Computed values

crystal	space group	case	theory	remark	ω_max(Γ) [cm^-1]
PbZn3Se2STe	Cm, No. 8	in the unit cell of CdZn3Se2STe	HSE06 hybrid DFT	without LO-TO splitting	288
Al2NP	P3m1, No. 156	(11-20)-plane biaxial strain: +0.8%	DFT (PBEsol)	without LO-TO splitting	633
FeGaSi	F-43m, No. 216	in the unit cell of FeGaGe	PET-OMat-S (machine-learned potential)	without LO-TO splitting	240
TiPdGe	F-43m	-	PET-OMat-S (machine-learned potential)	without LO-TO splitting	243